Calculated properties

According to r2SCAN, LiScAuAl (space group F-43m, #216) has an electron effective mass of 0.80 electron masses.
According to PBEsol, Mg2Cd3S3Te2 (space group R3m) has a shear modulus (Hill average) of 15.27 GPa, a Young's modulus (Hill average) of 41.48 GPa, an elastic constant C11 of 74.72 GPa, an elastic constant C12 of 37.34 GPa and an elastic constant C13 of 33.70 GPa.
According to PBEsol, KVCl6 (space group F-43m) (remark: without LO-TO splitting) has a highest zone-center phonon of 344 cm⁻¹.
At the r2SCAN level, HfZr2Cu (space group P4/mmm, #123) (on the lattice of HfZr2Ag) shows a computed band gap of 0.00 eV.
At the HSE06 level, In4NPAs2 (space group P3m1, #156) shows a density of states within about 0.2 eV of the Fermi level of 0.049 states/eV per atom, a shear modulus (Hill average) of 28.81 GPa, a Young's modulus (Hill average) of 75.95 GPa, an elastic constant C11 of 104.2 GPa, an elastic constant C12 of 54.21 GPa and an elastic constant C13 of 42.95 GPa.
At the MACE-MPA-0 (machine-learned potential) level, SrPt2Al9 (space group P6/mmm, #191) shows a bulk modulus of 87 GPa.
At the LDA level, CdZrAg (space group P63/mmc) shows a formation energy of -0.19 eV per atom.
At the r2SCAN level, TiAuB (space group P-3m1, #164) shows a formation energy of -0.70 eV per atom.
At the HSE06 level, Ba3Be3AsP2H3 (space group R3, #146) (remark: doubtful: it includes the strain energy of another functional's geometry) shows an energy of mixing from BaBePH and BaBeAsH in the P3m1 structure of 0.043 meV/atom.
At the r2SCAN+D4+SOC level, ordered AlP0.5As0.5 (space group Pmn21, #31) (remark: doubtful) shows an electron effective mass of 0.32 electron masses.
According to SevenNet-l3i5 (machine-learned potential), Pb2Sn2ZnTe5 (space group P3m1) has a shear modulus (Hill average) of 14.21 GPa, a Young's modulus (Hill average) of 37.49 GPa, a Poisson's ratio (Hill average) of 0.319, a longitudinal speed of sound in a polycrystal of 2.837 km/s, a transverse speed of sound in a polycrystal of 1.462 km/s and an elastic Debye temperature of 150.7 K.
According to r2SCAN+rVV10, MnCo7 (space group Fm-3m, #225) has a density of states within about 0.2 eV of the Fermi level of 0.623 states/eV per atom, a spin polarisation near the Fermi level of -57.35 % and a largest spin moment on one atom of 3.354 μB.
According to PET-MAD-S 1.6 (machine-learned potential), Mg3HgZn4Te8 (space group P3m1) (remark: without LO-TO splitting) has a highest zone-center phonon of 291 cm⁻¹.
According to HSE06, CsRb2KH4 (space group P4/mmm, #123) has a hole mass (harmonic mean over directions) of 0.798 m_e, a shear modulus (Hill average) of 8.55 GPa, a Young's modulus (Hill average) of 20.61 GPa, a highest zone-centre vibration of the computed cell of 626.0 cm⁻¹, a Poisson's ratio (Hill average) of 0.205 and a longitudinal speed of sound in a polycrystal of 2.990 km/s.
According to optB88-vdW, Sn2Ge3Se2Te3 (space group R3m) (remark: doubtful: it includes the strain energy of another functional's geometry) has a formation energy of -0.23 eV per atom.
At the PBEsol level, SrAgSi (space group P63/mmc, #194) (remark: without LO-TO splitting) shows a highest zone-center phonon of 289 cm⁻¹.